{"formula": "bond scission in SiH₃N(CH₃)₂* to give N(CH₃)₂* and SiH₃* on Si-terminated NbSi₂(101̄2) with a pre-existing Cl adlayer of 9.1 atoms per nm²", "case": "periodic surface cell of 1.53 square nanometres", "xc": "harmonic transition-state theory on RPBE//rev-vdW-DF2", "remark": "the layer has a lower arrangement that the search missed; the surface itself rearranges; the layer rearranges into a higher form than its reference, and a lower one may exist; the search may have missed a lower arrangement of the layer; may include a further rebuilding of the surface; may be too fast, as any rise to the separated fragments isn't counted", "log10 of the reaction probability per collision from the gas (300 °C, if the layer doesn't block it)": -27.7}
{"formula": "the aqueous oxidation of the Ge-Si bond of Ge(SiH3)2(OH)-SiH3 (a cluster model of SiGe) by H2O2", "case": "3 further explicit waters, etchant at 1 mol/L, an alternative to the lowest path found, multistep oxidation", "xc": "LC-ωPBE-D3(BJ)/SMD//B3LYP-D4", "remark": "this method missed its lab check; rough, as a constrained structure stands in for a saddle; ωB97M-V's barriers for Ge and SiGe are far above those from measured etch rates", "Gibbs energy barrier at 25 °C (largest rise from the reactants or any minimum reached first) [kJ/mol]": 119.3}